{"compound": "Mg8Al8PO8N7", "space_group": "P1", "method": "HSE06 hybrid DFT", "cell volume per atom [Å³ per atom]": 11.6}
{"compound": "PbY16Zn7S32", "space_group": "P-43m", "method": "r²SCANh", "cell volume per atom [Å³ per atom]": 24.1}
{"compound": "Tb2FeCo3(10-14) slab", "space_group": "R-3m", "system": "slab: large", "method": "r2SCAN meta-GGA", "adsorption energy E_ads of F at the r2SCAN level [eV]": -2.831}
{"compound": "HfFeAl(100) slab", "space_group": "Amm2", "method": "r2SCAN meta-GGA", "adsorption energy E_ads of F at the r2SCAN level [eV]": -2.071}
{"compound": "Mg2PtCu3", "space_group": "R-3m", "method": "r2SCAN meta-GGA", "shear modulus G [GPa]": 57, "Young's modulus E [GPa]": 148}
{"compound": "Sr2AgGe2", "space_group": "C2/m", "system": "interstitial H (H(i))", "method": "r2SCAN meta-GGA", "interstitial hydrogen binding energy [eV]": 0.16, "volume change on inserting one H atom [Å3]": 2.0, "total magnetic moment of the cell with one extra H atom relative to the pristine cell [μ_B]": 0.00}
{"compound": "Nb2GaC MAX phase", "space_group": "P63/mmc", "method": "r2SCAN meta-GGA", "magnetic moment [μ_B/atom]": 0.00}
{"compound": "ScInS3", "space_group": "C2/m", "method": "r²SCAN+rVV10", "mass per unit volume [g/cm³]": 3.92, "energy relative to the most stable decomposition products [meV/atom]": 83, "atomisation energy per atom [eV atom⁻¹]": 4.63}
{"compound": "Zn2Ni3SbO8(10-11) slab", "space_group": "R-3m", "method": "r2SCAN meta-GGA", "specific surface energy [J/m²]": 1.40}
{"compound": "Ca16N8BrF7", "space_group": "P-1", "method": "HSE06 hybrid DFT", "mass per unit volume [g/cm³]": 3.08, "energy relative to the most stable decomposition products [meV/atom]": 35}
{"compound": "Ba3MgTa2O9", "space_group": "P6_3/mmc", "method": "r²SCAN+U, scaled to measurement", "Eem(Mn²⁺) from r²SCAN+U [eV]": 1.69}
{"compound": "HfNi2Si3", "space_group": "I4/mmm", "system": "(114) surface", "method": "RPBE", "energy of hydrogen adsorption with the revised Perdew–Burke–Ernzerhof (RPBE) functional [eV]": -0.692, "CO adsorption energy (RPBE) [eV]": -1.46, "DFT-RPBE adsorption energy of atomic hydrogen minus that of CO [eV]": 0.77}
{"compound": "Cu2SnTeS2", "space_group": "Cmc21", "method": "the study of doping limits (r²SCAN, against HSE06's band edges)", "VBM-referenced Fermi energy at the hole-doping limit [eV]": -0.66}
{"compound": "Ta2NbC2", "space_group": "C2/c", "system": "interstitial Cl (Cl(i))", "method": "r2SCAN meta-GGA", "interstitial chlorine binding energy [eV]": -2.06, "volume change on inserting one Cl atom [Å3]": 14.8, "total magnetic moment of the cell with one extra Cl atom relative to the pristine cell [μ_B]": 0.00}
{"compound": "Sn2Te3", "space_group": "R-3m", "method": "r²SCAN+rVV10", "cell volume per atom [Å³ per atom]": 31.7}
{"compound": "PtBi2", "space_group": "P31m", "system": "(0001) surface", "method": "r2SCAN meta-GGA", "specific surface energy [J/m²]": 0.18}
{"compound": "orthorhombic Y2W3O12", "space_group": "Pbcn", "method": "r2SCAN meta-GGA", "B0 [GPa]": 34}
{"compound": "U2Al", "space_group": "P6/mmm", "method": "r2SCAN meta-GGA", "B0 [GPa]": 73}
{"compound": "Sc2TiO5", "space_group": "Cmcm", "method": "r2SCAN meta-GGA", "magnetic moment [μ_B/atom]": 0.00}
{"compound": "Sr2CuF6", "space_group": "Cmce", "method": "r²SCAN+U+rVV10", "B0 [GPa]": 76}
{"compound": "Au3Pb2", "space_group": "Fdd2", "method": "r²SCAN+rVV10", "shear modulus G [GPa]": 11, "Young's modulus E [GPa]": 33}
{"compound": "Pt31HfS32", "space_group": "Imm2", "system": "(110) surface", "method": "r2SCAN meta-GGA", "specific surface energy [J/m²]": 0.99}
{"compound": "Zr6ON2", "space_group": "Pnnm", "method": "r²SCAN+rVV10", "B0 [GPa]": 167}
{"compound": "KZr2Te6", "space_group": "Amm2", "method": "r²SCAN+rVV10", "B0 [GPa]": 38}
{"compound": "Na7Ti16O32", "space_group": "I-42m", "method": "r2SCAN meta-GGA", "remark": "the magnetic order is undecided", "magnetic moment [μ_B/atom]": 0.05}
{"compound": "Sr26MnO27", "space_group": "Fm-3m", "method": "r²SCAN0", "remark": "the magnetic order is undecided", "largest site-resolved magnetic moment [μ_B]": 4.51, "spontaneous magnetization [T]": 0.06}
{"compound": "Sc2SbS(210) slab", "space_group": "Pnma", "method": "r²SCAN+rVV10", "specific surface energy [J/m²]": 1.15}
{"compound": "cubic Dy2O3", "method": "a search for hops corrected in HSE06 (with a learned potential, which alone relaxed some or all structures)", "remark": "here with no correction for the supercell's size", "HSE06 migration energy for vacancy-mediated O diffusion along the most favorable pathway [eV]": 1.00}
{"compound": "K4MgCl6", "space_group": "R-3c", "method": "r²SCAN+rVV10", "cell volume per atom [Å³ per atom]": 27.1}
{"compound": "Ba5Ga6O14", "space_group": "Cmc2_1", "method": "r²SCANh", "heat of formation [eV atom⁻¹]": -2.52}
{"compound": "Cu3PO4", "space_group": "P-3m1", "method": "HSE06 hybrid DFT", "calculated energy gap [eV]": 1.97}
{"compound": "Na2GaBO4", "space_group": "I-4", "method": "r2SCAN meta-GGA", "elongation of the Wulff shape": 1.16, "ECS flatness": 1, "fraction of the Wulff shape covered by the predominant {hkl} family [%]": 77, "Wulff-shape surface energy Σγ_hkl A_hkl/ΣA_hkl [J/m²]": 0.817, "formation energy of a 5-nanometer particle [eV atom⁻¹]": -2.128, "sphericity of the Wulff shape": 0.90}